DFT results

Crystal & Symmetry & Method & Mean atomic volume [Å^3/atom] \\
\hline
orthorhombic ordered Hg$_{0.75}$Mg$_{0.25}$Se$_{0.25}$Te$_{0.75}$ & Pmm2, orthorhombic & SOGGA & 32.5 \\
trigonal CsZnInF$_{6}$ & P312, trigonal & AM05 & 19.5 \\
orthorhombic thionyl fluoride (SOF$_{2}$) & Pca2$_{1}$, orthorhombic & HSE06+D3(BJ) & 17.4 \\
trigonal ordered Ga$_{0.25}$Al$_{0.75}$As$_{0.5}$Sb$_{0.5}$ & P3m1, trigonal & PET-MAD-S 1.6 (machine-learned potential) & 26.2 \\